- H/Si0.5Ge0.5(100)-(2×1) (1 H per dimer atom) + HF (3.3 nm⁻²), recoil ejection of GeH2 from the surface, 6.368 eV of recoil energy imparted along the outward normal to the entire GeH2 moiety, attached via 2 Ge–Si bonds with its Ge lying 3.16 Å beneath the topmost atom, 1.22 nm² simulation cell, 0 K, single run: r2SCAN molecular dynamics restoring force on GeH2 at 309.34 fs 0.03 eV/Å, restoring force on GeH2 at 405.34 fs 0.04 eV/Å, restoring force on GeH2 at 510.34 fs 0.03 eV/Å, restoring force on GeH2 at 627.34 fs 0.02 eV/Å